crystal, symmetry, system, theory, remark, result
B20 CoSi, P213, "Au substituting for Si, 1 in 16", PBEsol+DMFT, -, largest lasting moment of a d shell in the paramagnet 0.170 μB; largest instantaneous moment of a d shell 1.305 μB
Ag5Cu3, "Pmm2, No. 25", "Li on the Cu site (Li(Cu)) (site 2 of 2), 1 in 12", DFT (r2SCAN), -, density of states within about 0.4 eV of the Fermi level 0.270 states/eV per atom
MgCd2STe2, "Imm2, No. 44", -, DFT-PBEsol, -, volume 30 Å³/atom
Zr3Ni4BiAsSb2, "I222, No. 23", -, DFT-PBEsol, -, energy of mixing from Zr3Ni4Bi2Sb2 and Zr3Ni4As2Sb2 in the I-42m structure 10.39 meV/atom
BaCaCdSb2, "Cmc21, No. 36", -, DFT-PBEsol, doubtful: the gap is so narrow that the bands may be inverted, electron effective mass 0.27 m_e
CaSc4Pd5, "P4/mmm, No. 123", "(110) facet, 4.7 Å film", DFT-PBEsol, -, density of states within about 0.2 eV of the Fermi level 0.697 states/eV per atom
NbSn2S4Se2, "C2/m, No. 12", "freestanding sheet, 3 layers", r2SCAN+D3(BJ), -, work function 5.7 eV
BeZn4S5, "I-4m2, No. 119", "(100) facet, 7.4 Å film", hybrid DFT (HSE06), -, calculated smallest direct gap 3.905 eV